Computed values

Σ21 (111) twist grain boundary in rock-salt TiN | LAK + Landauer transport (remark: the same calculation in r2SCAN missed its lab check on pure metals' clean boundaries) | RA 0.947 fΩ m² | mean probability of electron backscattering at the interface 55.6 % | area-normalised Landauer conductance, G/A 0.5874 ×10¹⁵ S/m²